Calculated properties

At the r2SCAN+rVV10 level, amorphous Hf61Si39 oxide (remark: a learned potential made the glass; this method failed its lab check; its conductivities tend to be low) shows a Allen-Feldman thermal conductivity at 300 K of 0.673 W/(m K) and a thermal diffusivity at 300 K of 0.296 mm²/s.